DFT results

## gas-phase formation of AlH(SiH3)(CH3) and SiH3CH3 from AlH(CH3)2 and Si2H6 by silylation
ωB97X-D3(BJ) results
reaction entropy at 298 K and 1 bar: 9.0 J/(mol K)
zero-point contribution to the reaction enthalpy: 3.2 kJ/mol

## gas-phase reaction Hf(MeCp)2(CH3)2 + Si(NH2)4 → Hf(MeCp)2(CH3)(NH2) + Si(CH3)(NH2)3, second reactant: a molecular model of an amino group; surface modeled: silicon nitride
ωB97X-D3(BJ) results
reaction entropy at 298 K and 1 bar: 26.1 J/(mol K)
zero-point contribution to the reaction enthalpy: -0.5 kJ/mol

## homogeneous gas reaction in which MoO2F2 and SiH2Cl2 swap ligands to yield MoO2ClF and SiH2ClF
ωB97X-D3(BJ) results
reaction entropy at 298 K and 1 bar: 11.0 J/(mol K)
zero-point contribution to the reaction enthalpy: 0.8 kJ/mol

## gas-phase reaction Si(OCH3)3(CH2CH2CH3) + cyclo[OSiH2OSiH2] → Si(OCH3)2(CH2CH2CH3)(OSiH2OSiH2OCH3), second reactant: a molecular model of a siloxane ring of two Si; surface modeled: silica
ωB97X-D3(BJ) results
reaction entropy at 298 K and 1 bar: -158.4 J/(mol K)
zero-point contribution to the reaction enthalpy: 5.4 kJ/mol

## homogeneous gas reaction in which TiBr4 and SiH2Cl2 swap ligands to yield TiHBr3 and SiHBrCl2
ωB97X-D3(BJ) results
reaction entropy at 298 K and 1 bar: 25.5 J/(mol K)
zero-point contribution to the reaction enthalpy: -4.1 kJ/mol

## homogeneous gas reaction in which TiI4 and BH3 swap ligands to yield TiHI3 and BH2I
ωB97X-D3(BJ) results
reaction entropy at 298 K and 1 bar: 40.7 J/(mol K)
zero-point contribution to the reaction enthalpy: -1.5 kJ/mol

## the gas-phase ligand exchange Cu(Me-amd) + Zn(C2H5)2 → Cu(C2H5) + Zn(Me-amd)(C2H5), Me-amd: N,N'-dimethylacetamidinate
ωB97X-D3(BJ) results
reaction entropy at 298 K and 1 bar: -7.7 J/(mol K)
zero-point contribution to the reaction enthalpy: 0.3 kJ/mol

## the gas-phase oxidative addition MoCl4 + H2O → MoH(OH)Cl4
ωB97X-D3(BJ) results
reaction entropy at 298 K and 1 bar: -161.0 J/(mol K)
zero-point contribution to the reaction enthalpy: 6.5 kJ/mol

## homogeneous gas reaction in which SiHCl3 and BCl3 swap ligands to yield SiCl4 and BHCl2
ωB97X-D3(BJ) results
reaction entropy at 298 K and 1 bar: -4.5 J/(mol K)
zero-point contribution to the reaction enthalpy: 0.8 kJ/mol

## the gas-phase silylation Rh(C2H4)2(acac) + Si2H6 → Rh(C2H4)2(SiH3) + SiH3OC(CH3)(CHC(CH3)(O)), acac: acetylacetonate
ωB97X-D3(BJ) results
reaction entropy at 298 K and 1 bar: 36.9 J/(mol K)
zero-point contribution to the reaction enthalpy: -0.2 kJ/mol

## the gas-phase silylation TiI4 + SiH2Cl2 → Ti(SiHCl2)I3 + HI
ωB97X-D3(BJ) results
reaction entropy at 298 K and 1 bar: -0.1 J/(mol K)
zero-point contribution to the reaction enthalpy: -8.0 kJ/mol

## gas-phase reaction Ni(acac)2 + AlH3 → NiH(acac) + AlH2(acac), acac: acetylacetonate
ωB97X-D3(BJ) results
remark: a ground state's spin is unsure
reaction entropy at 298 K and 1 bar: 22.4 J/(mol K)
zero-point contribution to the reaction enthalpy: 6.1 kJ/mol

## the gas-phase ligand exchange ScCl3 + Al(CH3)3 → Sc(CH3)Cl2 + Al(CH3)2Cl
ωB97X-D3(BJ) results
reaction entropy at 298 K and 1 bar: 26.6 J/(mol K)
zero-point contribution to the reaction enthalpy: -2.8 kJ/mol

## the gas-phase reaction HfCl4 + SiH3OH → Hf(OSiH3)Cl3 + HCl, second reactant: a molecular model of a lone silanol, in its smallest model; surface modeled: silica
ωB97X-D3(BJ) results
reaction entropy at 298 K and 1 bar: 3.0 J/(mol K)
zero-point contribution to the reaction enthalpy: -9.1 kJ/mol

## gas-phase abstraction reaction of Zn(C2H5)2 with OH to give Zn(C2H4)(C2H5) and H2O
ωB97X-D3(BJ) results
reaction entropy at 298 K and 1 bar: 7.8 J/(mol K)
zero-point contribution to the reaction enthalpy: -4.0 kJ/mol

## homogeneous gas reaction in which MoO2Br2 and Si2H6 swap ligands to yield MoH(O)2Br and SiH3SiH2Br
ωB97X-D3(BJ) results
reaction entropy at 298 K and 1 bar: 25.1 J/(mol K)
zero-point contribution to the reaction enthalpy: 0.1 kJ/mol